Computed values

compound & space group & functional & result \\
\hline
C7H13N3O3 & P2_1, No. 4 & r2SCAN+rVV10 shifted to the HSE06 gap & refractive index for 589 nm light polarised parallel to the b-axis 1.50; n(589 nm) at 28° from the a axis 1.73; refractive index at 589 nm at 20° to the c axis 1.83 \\
Y5Ni2Te2 & Cmcm & r2SCAN+rVV10 & volume 24.7 A^3/atom \\